First-principles data

When Zn3CdSSe3 (P3m1, #156) is calculated with Stillinger-Weber (force field), the lowest ω_opt(Γ) (< 0 if imaginary) is 54.56 cm^-1.
We ran vdW-DF3-opt2 on magnesium gallium selenide (MgGa2Se4) (R-3m, #166) and found that its lowest ω_opt(Γ) (< 0 if imaginary) is 35.04 cm^-1.